Ag (Fm-3m), Na diffusion via vacancies, on Ag's site, paired with a vacancy of Ag
functional: optB86b-vdW on r2SCAN geometries
remark: not checked against measurements
3D migration barrier: 0.62 eV
maximum saddle-point energy of the dopant-moving jumps, with the lowest dopant–vacancy pair as zero: 0.23 eV
vacancy–solute binding energy, positive for attraction: 0.10 eV